Computed values

## slab model of the orthorhombic Pca21 HfO₂ (001) surface (free-standing, 4 cation layers), c as the polar axis, 1×2 slab, 1 O²⁻ removed from the negative side and placed on the positive side in each 52 Å² cell
r2SCAN+rVV10 results
remark: not checked against measurements; it may have no barrier to the lower form; only metastable
mean bond length in cation layer 1 (counted from the polarization's positive face): 2.033 Å
mean bond length in cation layer 2 (counted from the polarization's positive face): 2.127 Å
mean bond length in cation layer 3 (counted from the polarization's positive face): 2.139 Å
mean bond length in cation layer 4 (counted from the polarization's positive face): 2.069 Å

## α-cristobalite SiO₂(101) surface with 4.9 single silanol groups per nm², band of the rock of CH3 bonded to Si (the highest in wavenumber of 3 such; 3 modes per cell) at the reacting site after the step Hf-O-H* + SiMe3(NMe2) → Hf-O-SiMe3* + HNMe2 (earlier: HfCl4 binds at O-H and loses Cl as HCl, then H2O replaces the grafted group's Cl with OH, releasing HCl (three times)), supercell cross-section 1.6 nm²
DFT (PBEsol) results
remark: such values missed their lab check in r2SCAN+rVV10; another conformer than in r2SCAN+rVV10; the product may have lower forms
harmonic wavenumber (intensity-weighted mean): 828 cm-1